HCOOH* → HCOO* + H* on Cp-precovered Ru(0001) (1.3 Cp/nm²), supercell area of 1.59 nm²; rev-vdW-DF2 (remark: this method missed its lab check on clean surfaces' barriers; the clean surface's cell may differ in width); TS energy shift, covered minus clean surface, gas-referenced: -0.12 eV
amorphous indium gallium oxide with an atomic In:Ga ratio of 3:1, O atom (bonded to 3 In and 1 Ga; 3.00 Å from the defect) at interstitial H (charge -1; as a hydroxyl; nearest metals In at 2.3 Å, In at 2.4 Å, In at 2.7 Å, In at 2.9 Å and In at 2.9 Å); LAK on r2SCAN geometries (remark: such values missed their lab check; a learned potential made the glass; metals trap two of the electrons, and in HSE06 such forms are almost never as stable as charge +1); electric quadrupole coupling constant C_Q of the O-17 nucleus: -1.88 MHz
exchange reaction NbH2Cl3(g) + SiH4(g) → NbH3Cl2(g) + SiH3Cl(g); CCSD(T)//ωB97X-D3(BJ) (remark: not checked against measurements; a lower saddle may exist; its basis overbinds saddles with such heavy atoms, so the barrier is probably too low); enthalpy of the singlet transition state relative to the separated reactants at 298 K: 74.2 kJ mol⁻¹
aqueous-phase Ga–O bond scission via O-attack of NH2OH on the Ga2O3 model cluster Ga(OH)2(H2O)-OGa(OH)2(H2O), pathway with the entering group first bound to the metal, at 1 M etchant with 3 more explicit waters; ωB97M-V/SMD//B3LYP-D4 (remark: this method missed its lab check; includes the metal's uptake of water; the metal may hold too few waters; forms with a further bridge, which can be much lower, were left out); ΔE_elec of TS1 (Ga–O formation, H transfer) vs. separated reactants: -63.0 kJ mol⁻¹; electronic energy, with respect to the isolated reactants, of the intermediate with the bond unbroken and a new group other than H2O bound to the metal centre: -98.6 kJ mol⁻¹; second-step (Ga–O bond scission) transition-state electronic energy relative to the reactants at infinite separation: -67.1 kJ mol⁻¹
zinc-blende GaAs (space group F-43m), As on Ga's site next to a vacancy of Ga, charge 0, spin 1/2, about C1 symmetry, nucleus: As with 4 As at 2.48 Å, part of the defect, 4.67 Å from the atom with the most spin; DD-PBE0 on HSE06 geometries (remark: probably depends on the cell's size; rough, as it's sensitive to the k-mesh; the isotropic part lacks core polarization); ⁷⁵As isotropic hfcc: -6.43 MHz; axial component T of the As-75 hyperfine tensor (A∥ = a_iso + 2T): 0.19 MHz
the aqueous cleavage of the Si-O bond of Si(OH)2-O in the ring Si(OH)2O(SiH2O)3 (a cluster model of SiO2) by HF with HCl, 3 further explicit waters, etchant at 1 mol/L, its parts already together, associative path; PBE0-D3(BJ)/SMD//B3LYP-D4 (remark: this method missed its lab check; in ωB97M-V/SMD it lies below a neighboring minimum, so is no barrier from that side); ΔG‡ for H transfer via TS3 measured from the separated reactants at 25 °C: 48.5 kJ mol⁻¹; Gibbs free energy change at 25 °C on going from the separated reactants to transition state 4 (breaking of the Si-O bond): 48.5 kJ mol⁻¹
Co_6/α-cristobalite SiO2(101) with 4.9 single Si–OH groups per nm², most stable configuration found, no reaction with the surface; PBEsol (remark: the same calculation in r2SCAN+rVV10 missed its lab check; may include a change of the surface itself; a much lower form may have been missed; rests on an intact structure that is metastable against reacting with the surface; a cluster reacted with the surface in this method; the flat form may be barely stable, or a saddle; the flat form isn't level); Eb = [n E_adatom/slab − E_cluster/slab − (n − 1) E_slab]/n: 2.68 eV; reaction energy for cluster(N) → cluster(N−1) + isolated adatom, all adsorbed: 4.40 eV; E_f/atom, referenced to the bulk metal: 2.33 eV; E_bind per atom, free-atom reference (positive = stable): 3.49 eV; fragmentation energy into adsorbed clusters of 4 and 2 atoms: 4.54 eV; fragmentation energy into adsorbed clusters of 3 and 3 atoms: 5.15 eV
LaF3 (0001), ligand transfer F* + Al(NMe2)3 → NMe2* + AlF(NMe2)2, which hands NMe2 to a top La atom (originally bonded to 9 F), 1.33 nm² supercell; HSE06-D3(BJ)//r2SCAN+rVV10 (remark: r2SCAN+rVV10 missed its lab check on barriers; a lower path may exist; no saddle was found; the barrier may be largely the molecule's release from another site); intrinsic activation energy (relative to the adsorbed reactant): 2.87 eV; max_(i<j) (Ej − Ei) along the reaction path, including desorption: 2.87 eV
OH/H-terminated AlN(10-10) (OH on every top Al, H on every top N) with 8.6 HCl nm⁻² adsorbed, 0.93 nm² supercell; r2SCAN+rVV10 (remark: a rebuilt layer, which a real surface needn't reach; the starting surface has a lower form); mean q_Bader(Al) before modification, lifted surface Al bonded to 4 added Cl atoms: 2.52 e; mean Bader charge of lifted surface Al bonded to 4 Cl from the added atoms, after modification: 2.51 e; average length of the intact Al–N back bonds before surface modification (lifted surface Al bonded to 4 added Cl): 1.896 Å; final mean length of the Al–N back bonds that survive modification, for surface Al lifted and bonded to 4 added Cl: 2.000 Å
exchange reaction RuHCl(CO)3(g) + BH3(g) → RuH2(CO)3(g) + BH2Cl(g); collision-limit rate theory on r2SCAN-D4//ωB97X-D3(BJ) (remark: not checked against measurements; no saddle was found, and the real rate may be far lower; the pair may be trapped as a complex); upper bound on log10(k∞/cm³ molecule⁻¹ s⁻¹) at 100 °C: -9.2; upper bound on log10(k∞/cm³ molecule⁻¹ s⁻¹) at 200 °C: -9.2; upper bound on log10(k∞/cm³ molecule⁻¹ s⁻¹) at 300 °C: -9.1; upper bound on log10(k∞/cm³ molecule⁻¹ s⁻¹) at 400 °C: -9.1
hydroxylated m-HfO2(-111) with 2.3 terminal and 2.3 bridging OH groups per nm², band of the skeletal bend at C bonded to two C and N (mixed with the skeletal bend at CH bonded to two C; the 2nd highest in wavenumber of 3 such; one mode per cell) at the reacting site after the step OH* + aniline → NHPh* + H2O, 1.3 nm² surface cell; r2SCAN+rVV10 (remark: the product may have lower forms); assigned motion's contribution to the vibrational band: 35 %
amorphous Si3N4 with 4.3 NH2 and 4.3 NH per nm², etch step (*N)2(*NH)SiF + H2O(g) → (*N)2SiF(OH)···*NH2 (H2O adding across the Si-N back bond (to *NH)), at the Si that starts bonded to F at 1.61, N at 1.70, N at 1.78 and N at 1.82 Å, 1.16 nm² cell; HSE06-D3(BJ)//r2SCAN+rVV10 (remark: r2SCAN+rVV10 missed its lab check on barriers; its edge-sharing tetrahedra may be unusually reactive; one patch of a glass that a learned potential made; one site of one small amorphous model; the surface is metastable, as it has a lower form); energy barrier from the adsorbed reactants to the transition state: 2.34 eV; transition-state energy minus the sum of the isolated reactant energies: 1.67 eV
tetragonal intermetallic Al3Hf (space group I4/mmm), free-standing [100] NW (diameter 0.62 nm), tI8 D0₂₂ lattice, 7 atoms per period along the axis, as Al5Hf2; RPBE on rescaled r2SCAN geometries (remark: not checked against measurements; run without spin, though it may be magnetic); formation energy per atom relative to the bulk compound at 0 K (chemical potential of excess atoms taken from hafnium metal): 1.251 eV/atom; 0 K surface excess energy per nominal area with a metallic Hf reservoir for off-stoichiometric atoms: 1.78 J m⁻²
α-Al2O3 (space group R-3c), interstitial silver, net magnetization 0 μB (q = +1), 1 μB (q = 0); HSE06 (remark: the same atoms are lower as another defect; one charge is never the lowest (negative U); such energies were too low in their lab check); vertical optical ionization energy, electron to the conduction band, initial charge state 0: 2.80 eV; vertical luminescence energy for valence-band hole capture, initial defect charge 0: 5.32 eV
hexagonal vanadium silicide (VSi2) (space group P6222), C bound to the Si vacancy, 5 Si and 5 V around the carbon atom; r²SCAN; Bader charge on C: -1.32 e; QTAIM atomic basin volume of C: 11.9 Å^3
HfZrO4 (space group Pc), N on O's site next to Y on Zr's site, polar orthorhombic phase, Hf and Zr in alternate (001) planes, charge +3, spin 1/2, on the O site with 1 Hf and 2 Zr at a mean 2.11 Å, about C1 symmetry, nucleus: O with 1 N at 1.33 Å, 2 Hf at 2.24 to 2.25 Å and 1 Zr at 2.69 Å, 1.33 Å from the atom with the most spin; r2SCAN on HSE06 geometries (remark: in a test radical the isotropic part was over 25% off the all-electron value); ¹⁷O A_iso: -32.2 MHz; ¹⁷O dipolar hyperfine coupling T (A∥ = a_iso + 2T): -38.3 MHz